Bi2S2Te in R-3m, nanosheet, 2L / HSE06+D3 / theoretical smallest valence-to-conduction band gap at the same k-point 1.892 eV
Y4PtZn2Al in R-3m, (11-20) facet, t_film = 7.5 Å / PBEsol / γ_surf 1.19 J/m2